Calculated properties

- YCo2Zn (space group R3m), neutral Zn vacancy, 32-atom cell: SOGGA density of states within about 0.4 eV of the Fermi energy 0.991 states/eV per atom, spin polarization near the Fermi level -32.36 %, net spin magnetization integrated over the cell 18.98 μB, maximum local spin moment 1.408 μB
- triclinic Ta6WC7 (space group P-1): r²SCAN density of states within about 0.4 eV of the Fermi energy 0.329 states/eV per atom
- tetragonal Zr5Co2Ga (space group I4/mcm): TM density of states within about 0.4 eV of the Fermi energy 1.126 states/eV per atom
- monoclinic Mg3Hf2TaN6 (space group C2/m), neutral vacant hafnium site, supercell of 36 atoms: PBEsol density of states within about 0.4 eV of the Fermi energy 0.271 states/eV per atom
- Zr2TiS2Se4 (space group P3m1), neutral F interstitial, 36-atom cell: rVV10 density of states within about 0.4 eV of the Fermi energy 0.194 states/eV per atom
- V2Ir9Ni (space group P4/mmm), neutral Ni vacancy, 48-atom cell: r²SCAN density of states within about 0.4 eV of the Fermi energy 0.838 states/eV per atom
- cubic Sc15MoN16 (space group Im-3m): r²SCAN density of states within about 0.4 eV of the Fermi energy 0.201 states/eV per atom
- Co5GaB2 (space group Immm): r²SCAN (remark: doubtful: it relaxed to a cell whose proportions differ from the given one's by over 8%) density of states within about 0.4 eV of the Fermi energy 0.536 states/eV per atom, spin polarization near the Fermi level -44.70 %, G_VRH 97.56 GPa, Young's modulus E in the Hill approximation 253.0 GPa, maximum local spin moment 1.839 μB, polycrystalline Poisson's ratio ν (Hill average) 0.297
- TaFe2Sn (space group Fm-3m), neutral Fe vacancy, 32-atom cell: MS1 (remark: not the ground state; doubtful: the cells may be in different spin or electronic states, so their differences needn't come from the stated change) density of states within about 0.4 eV of the Fermi energy 0.694 states/eV per atom, spin polarization near the Fermi level -11.43 %, net spin magnetization integrated over the cell 12 μB, maximum local spin moment 1.530 μB
- cubic V6IrNi (space group Pm-3), cobalt atom occupying a nickel lattice site, substituted fraction x = 1/4: optPBE-vdW density of states within about 0.4 eV of the Fermi energy 1.032 states/eV per atom
- ZrGaAl (space group Pnma): LDA density of states within about 0.4 eV of the Fermi energy 0.298 states/eV per atom
- monoclinic Sc4BiAsSe2 (space group P2/m), neutral vacant scandium site (next to 1 As, 2 Bi and 3 Se), supercell of 32 atoms: LDA density of states within about 0.4 eV of the Fermi energy 0.403 states/eV per atom
- triclinic Ta2V2C3 (space group P-1): TM density of states within about 0.4 eV of the Fermi energy 0.487 states/eV per atom
- monoclinic HfTi4MoN6 (space group C2/m), neutral antisite hafnium on the titanium sublattice (site 2 of 2), supercell of 36 atoms: HSE06 density of states within about 0.4 eV of the Fermi energy 0.279 states/eV per atom
- orthorhombic Pd6Au5In (space group Immm): r²SCAN density of states within about 0.4 eV of the Fermi energy 0.410 states/eV per atom
- tetragonal La2ZrRh4Sb3 (space group P-4m2), neutral native antimony interstitial, supercell of 30 atoms: mBEEF density of states within about 0.4 eV of the Fermi energy 0.628 states/eV per atom